Simulation summary

hexagonal AlBNP in P-6m2, -0.75% biaxial strain parallel to (0001)
functional: DFT-LDA
calculated band-gap energy: 0.59 eV